DFT results

With LAK on r2SCAN geometries, we obtain for an H atom (of a hydroxyl; nearest O at 0.971 and 2.14 Å; its O has Ga at 2.03 Å (which has 5 O), Ga at 2.10 Å (5 O), In at 2.31 Å (6 O)) at interstitial H (charge +1; as a hydroxyl; nearest metals Ga at 2.5 Å, In at 2.6 Å, Ga at 2.6 Å, Ga at 2.7 Å and In at 2.8 Å) in a-InGaO (In:Ga = 1:1) (remark: such values missed their lab check, which had only other elements; a learned potential made the glass; includes a lasting rearrangement of the glass) a ²H quadrupolar coupling constant (C_Q) of 0.274 MHz and an asymmetry parameter η of the electric field gradient tensor of 0.04.

With HSE06 on r2SCAN geometries, we obtain for an H atom (of a hydroxyl; nearest O at 1.022 and 1.50 Å; its O has Ga at 2.00 Å (which has 5 O), In at 2.14 Å (6 O)) at interstitial H (charge -1; as a hydroxyl; nearest metals In at 2.3 Å, Ga at 2.5 Å, Ga at 2.6 Å, Ga at 2.7 Å and Zn at 3.0 Å) in amorphous mixed oxide of indium, gallium and zinc in the atomic proportions 2:3:1 (remark: such values missed their lab check, which had only other elements; a learned potential made the glass; metals trap two of the electrons, and in HSE06 such forms are almost never as stable as charge +1; includes a lasting rearrangement of the glass) a ²H quadrupolar coupling constant (C_Q) of 0.144 MHz and an asymmetry parameter η of the electric field gradient tensor of 0.12.

With HSE06 on r2SCAN geometries, we obtain for an H atom (neighbours Zn at 1.65 Å (which has 3 O), Ga at 1.96 Å (3 O); nearest O at 2.52 and 2.55 Å) at an O vacancy with one H 2.1 Å away (charge -1; as H on metal; the missing O was bonded to 2 Ga and 1 Zn; the metals nearest to the vacant site are Ga at 1.4 Å, Ga at 1.4 Å, Zn at 1.9 Å, Ga at 3.8 Å and In at 3.8 Å) in InGaZnO4 (amorphous, low density, 5.24 g/cm³) (remark: such values missed their lab check, which had only other elements; a learned potential made the glass; metals trap two of the electrons, and in HSE06 such forms are almost never as stable as charge +1) a ²H quadrupolar coupling constant (C_Q) of 0.042 MHz and an asymmetry parameter η of the electric field gradient tensor of 0.61.

Calculations on an H atom (neighbours Zn at 1.73 Å (which has 3 O), Zn at 1.74 Å (3 O); nearest O at 2.90 and 2.95 Å) at an O vacancy holding two H (charge +2; as one H on metal and a hydroxyl; the missing O was bonded to 4 Zn; nearest metals Zn at 1.9 Å, Zn at 2.0 Å, Zn at 2.4 Å, Zn at 2.7 Å and Zn at 3.5 Å) in a-GaZnO (Ga:Zn = 1:5) with r²SCAN (remark: such values missed their lab check, which had only other elements; a learned potential made the glass) yield a ²H quadrupolar coupling constant (C_Q) of 0.039 MHz and an asymmetry parameter η of the electric field gradient tensor of 0.76.

With r²SCAN, we obtain for an H atom (neighbours Zn at 1.70 Å (which has 3 O), Zn at 1.71 Å (3 O), Zn at 2.13 Å (5 O); nearest O at 2.60 and 2.72 Å) at interstitial H (charge -1; as H on metal; nearest metals Zn at 1.7 Å, Zn at 1.7 Å, Zn at 2.1 Å, In at 3.4 Å and Zn at 3.5 Å) in a-InZnO (In:Zn = 1:1) (remark: such values missed their lab check, which had only other elements; a learned potential made the glass; usually not the lowest form at this charge; includes a lasting rearrangement of the glass) a ²H quadrupolar coupling constant (C_Q) of -0.043 MHz and an asymmetry parameter η of the electric field gradient tensor of 0.55.

Calculations on an H atom (neighbours Ga at 1.57 Å (which has 3 O), Ga at 1.91 Å (4 O), Zn at 2.24 Å (3 O); nearest O at 2.47 and 2.57 Å; H at 2.18 Å) at an O vacancy holding two H (charge 0; as two H on metals; the missing O was bonded to 2 Ga and 1 Zn; nearest metals Ga at 1.7 Å, Zn at 1.8 Å, Ga at 2.1 Å, Ga at 3.0 Å and Ga at 3.3 Å) in a-GaZnO (Ga:Zn = 2:1) with HSE06 on r2SCAN geometries (remark: such values missed their lab check, which had only other elements; a learned potential made the glass) yield a ²H quadrupolar coupling constant (C_Q) of 0.090 MHz and an asymmetry parameter η of the electric field gradient tensor of 0.04.

Calculations on an H atom (neighbours Zn at 1.70 Å (which has 3 O), In at 2.08 Å (5 O); nearest O at 2.86 and 2.87 Å) at an O vacancy holding one H (charge -1; as H on metal; the missing O was bonded to 2 In and 2 Zn; nearest metals Zn at 1.8 Å, In at 2.3 Å, In at 2.4 Å, Zn at 2.7 Å and Zn at 3.6 Å) in amorphous In-Zn oxide (In:Zn = 1:5) with HSE06 on r2SCAN geometries (remark: such values missed their lab check, which had only other elements; a learned potential made the glass; it may ionize in a larger cell; metals trap two of the electrons, and in HSE06 such forms are almost never as stable as charge +1) yield a ²H quadrupolar coupling constant (C_Q) of 0.054 MHz and an asymmetry parameter η of the electric field gradient tensor of 0.17.

Calculations on an H atom (neighbours Zn at 1.69 Å (which has 2 O), Zn at 1.82 Å (3 O); nearest O at 2.54 and 2.58 Å) at an O vacancy with one H 2.2 Å away (charge -1; as H on metal; the missing O was bonded to 1 In, 1 Ga and 2 Zn; the metals nearest to the vacant site are Zn at 1.4 Å, Ga at 1.5 Å, Zn at 2.0 Å, In at 2.4 Å and Zn at 3.4 Å) in amorphous mixed oxide of indium, gallium and zinc in the atomic proportions 4:2:3 with LAK on r2SCAN geometries (remark: such values missed their lab check, which had only other elements; a learned potential made the glass; it may ionize in a larger cell; metals trap two of the electrons, and in HSE06 such forms are almost never as stable as charge +1; the sign means little, as η is near 1) yield a ²H quadrupolar coupling constant (C_Q) of 0.031 MHz and an asymmetry parameter η of the electric field gradient tensor of 0.91.